With DFT-HSE06, we obtain for the Li-Fe pair (LiGa–FeGa) in alpha-GaN (charge +1, spin 3, about Cs symmetry, nucleus: Ga with 4 N at 1.93 to 1.95 Å, 4.54 Å from the atom with the most spin, mean of 2 alike) (remark: may be spin-contaminated) an e²qQ/h for ⁶⁹Ga of 14.4 MHz, a quadrupolar asymmetry parameter ηQ of 0.11, an integrated spin magnetization in the atom's Voronoi volume of -0.006 electrons, a PAW-sphere s spin population of the atom of -0.006 electrons, a p contribution to the site's PAW-sphere spin magnetisation of -0.011 electrons and an atomic d spin population ρd (PAW sphere) of 0.009 electrons.